r2SCAN predicts that ordered In0.8Ga0.2As(100) surface in I-4 (19.0 Å film) has an electron affinity of 3.82 eV. r2SCAN predicts that the (110) surface of Ge3Si in I-42d (15.9 Å film, hydrogen-capped) has an electron affinity of 3.34 eV. TASK gives YBO2Se(100) surface in Cmc21 (8.4 Å film) an electron affinity of 1.29 eV. HSE06 gives the (001) surface of TeSe in P212121 (11.2 Å film) (remark: doubtful: this k-mesh is coarse for a metal) an electron affinity of 3.89 eV. rVV10 predicts that a sheet of GaAlSeS in P3m1 (1 layer) (remark: doubtful) has an electron affinity of 3.56 eV. r2SCAN+SOC predicts that Ba2TiSe4(100) surface in I4/mmm (12.3 Å film) (remark: doubtful: the cell's symmetry or starting geometry may have kept it from a lower structure) has an electron affinity of 4.27 eV. r2SCAN predicts that a sheet of In3Ga3STe5 (remark: doubtful) has an electron affinity of 3.92 eV. r2SCAN gives HgSbAs(11-20) surface in P3m1 (4.0 Å film) an electron affinity of 4.41 eV. r2SCAN gives a sheet of MgSn4ZnO6 (remark: doubtful) an electron affinity of 2.58 eV. r2SCAN gives a (111) film of CeO2 (about 9 Å thick, with S for the outermost O) an electron affinity of 6.61 eV. LDA gives In5N3P2(11-20) surface in R3m (7.5 Å film) an electron affinity of 4.89 eV. PBEsol predicts that TlNO2(10-10) surface in P3121 (6.4 Å film) has an electron affinity of 3.64 eV.